formula; system; functional; remark; result
bare (110) face of tungsten; "reaction Hf(NMe2)4 → C8H23HfN4* + H* (by C-H scission; Hf(NMe2)4 = tetrakis(dimethylamido)hafnium) at a full inhibitor layer of N,N-dimethylaniline (bound by PhNMe2 → C8H10N* + ½ H2; 2.0 per nm²), 10 Pa gas pressure, 1.48 nm² cell"; transition-state theory on optB88-vdW//r2SCAN+rVV10; "not checked against measurements; with estimated vibrations"; "Arrhenius activation energy of the surface reaction starting from the adsorbed state at 250 °C 1.30 eV; log10 k_fwd (k_fwd in s⁻¹, adsorbed reactant) at 250 °C -4.0; log10 of the rate constant of the reverse reaction in s⁻¹ at 250 °C 5.4; log10 of the reaction probability at 250 °C -14.1"
amorphous HfO2 with 6.7 OH per 100 Å² of surface; "reaction Hthd → thd* + H* (by O-H scission; Hthd = 2,2,6,6-tetramethyl-3,5-heptanedione (enol)), 10 Pa gas pressure, 2.39 nm² cell"; transition-state theory on r2SCAN+rVV10; "this method missed its lab check on sticking probabilities; a lower path may exist; an unconfirmed saddle; one patch of a glass that a learned potential made; other bonds change too; with estimated vibrations"; "log10(ν / s⁻¹) of the reaction out of the adsorbed state at 250 °C 13.0; log10 k_fwd (k_fwd in s⁻¹, adsorbed reactant) at 250 °C 12.8"
amorphous In-Ga-O with In:Ga = 2:1; "In atom (neighbours O at 2.04, 2.06, 2.14, 2.28 and 2.30 Å; nearest metal Ga at 3.29 Å; 5.08 Å from the defect) at an O vacancy (charge +1; the missing O was bonded to 1 In and 2 Ga; nearest metals Ga at 2.1 Å, Ga at 2.5 Å, In at 2.6 Å, In at 3.3 Å and Ga at 3.3 Å)"; r2SCAN; "not checked against measurements; a learned potential made the glass; it may ionize in a larger cell; this method's Ga and In couplings were 30 to 70% too small in two measured radicals; the isotropic part lacks core polarization; this form is never the stable one in HSE06"; "¹¹⁵In Fermi contact hyperfine coupling 259 MHz; smallest-magnitude principal value of the ¹¹⁵In hyperfine tensor 255 MHz; ¹¹⁵In hyperfine interaction along the principal axis of second-strongest coupling 256 MHz; principal value of A(¹¹⁵In) with the largest magnitude 265 MHz"
MoF6 on the Si-terminated (110) surface of Mo3Si; -; optB88-vdW//rev-vdW-DF2; the same calculation in rev-vdW-DF2 missed its lab check on binding energies; "harmonic free energy of adsorption at 10 Pa and 200 °C -1.08 eV; harmonic free energy of adsorption at 10 Pa and 300 °C -0.85 eV; harmonic free energy of adsorption at 10 Pa and 400 °C -0.63 eV"